Calculated properties

formula  space group  theory  formation energy [eV per atom]
HfZr2PtAuNiAl3  #44  DFT (PBEsol)  -0.79